First-principles data

HSE06 gives the (110) surface of antifluorite Rb2O (Fm-3m) (14.2 Å film) a calculated VBM–CBM gap of 1.8 eV.
r2SCAN+D3(BJ) gives a sheet of SbSe2 (R-3m, No. 166) (1 layer) an E_vac − E_F of 5.4 eV.
PBEsol predicts that the (010) surface of Sr3InAlSi2 (Imm2) (7.2 Å film) has an E_vac − E_F of 3.3 eV.
PBEsol predicts that W2MoCo3 (Pmm2, No. 25) has an average DOS within approximately ±0.2 eV of the Fermi level of 1.129 states/eV per atom, an arithmetic mean of the Voigt and Reuss shear moduli of 91.98 GPa, a Young's modulus (Voigt–Reuss–Hill average) of 249.6 GPa, a polycrystalline Poisson's ratio ν (Hill average) of 0.357, a polycrystalline longitudinal sound velocity of 5.468 km/s and a v_t (polycrystal) of 2.580 km/s.
AM05 gives AgHgSCl (Pmma, No. 51) a calculated VBM–CBM gap of 1.3 eV.
LDA gives a (001) film of Zr3NbBi (about 11 Å thick (on the ordered crystal's own axes)) an E_vac − E_F of 4.4 eV.
r2SCAN predicts that La4N2O3(010) (C2/m, No. 12) (3.7 Å film) has an ionization potential (IP) of 2.9 eV.
r2SCAN predicts that Ti2AlC MAX phase (P63/mmc) has an average DOS within approximately ±0.4 eV of the Fermi level of 0.363 states/eV per atom.